DFT results

K2NaCl3 [No. 156], ordered P3m1 structure with 33% unlike-atom pairs by PBE+D3 (remark: doubtful: it includes the strain energy of another functional's geometry) -> energy relative to the P-3m1 order with 33% unlike pairs 0.057 meV/atom